Simulation summary

- orthorhombic LaErSeS2 (Pnma): PBE (remark: 4f levels left out) calculated E_gap 1.99 eV
- cubic Co3VSe4 (P-43m), transition: Curie: PBE force theorem Curie-Weiss temperature ΘCW from force-theorem exchange parameters -479 K
- hexagonal Pt2SbSe2 (P63/mmc): r2SCAN E_f -0.35 eV atom⁻¹
- SrMnO2 (Cmcm): r2SCAN E_f -2.44 eV atom⁻¹
- monoclinic TlSrPbTaO6 (P21): HSE06 calculated minimum direct band gap 3.37 eV
- monoclinic NaLi3GeO4 (P21/m): PBE E_f -1.90 eV atom⁻¹
- CaNi2B6 (Immm), no spin: PBE B0 195 GPa
- cubic Ag3SbS4 (P-43m): r2SCAN E_f -0.16 eV atom⁻¹
- hexagonal ZrMn6P4 (P-6m2): PBE ρ 6.73 g/cm³, decomposition energy (negative if stable) 19 meV per atom, cohesive energy per atom 4.67 eV atom⁻¹, density of states at the Fermi energy 0.49 per eV per atom
- hexagonal V4InGeC2 (P-6m2): r2SCAN B0 182 GPa
- cubic GdPd6Pt (Fm-3m): r2SCAN atomic volume 16.0 A^3/atom
- rhombohedral RaThF6 (R-3c): HSE06 calculated minimum direct band gap 8.35 eV